Simulation summary

According to PBEsol, the (110) Ga1 Zn4 Zr5 surface (P4/mmm, tetragonal) (4.4 Å thick film) has a surface energy per unit area of 1.75 J/m^2.

According to HSE06, a bismuth-on-indium substitution (6-fold site) in In3 Pt2 (P-3m1, trigonal) (sublattice concentration 1/18) (remark: doubtful: it includes the strain energy of another functional's geometry) has a substitution energy of 1.51 eV.

According to v2-sregTM, the (110) Ca1 La2 Zn1 surface (P4mm, tetragonal) (10.3 Å thick film) has a mean density of states in a window of roughly ±0.2 eV centred on EF of 1.188 states/eV per atom.

According to PBEsol, Ir3 Mo2 Pt3 (Pm, monoclinic) has an E_form of -0.24 eV per atom.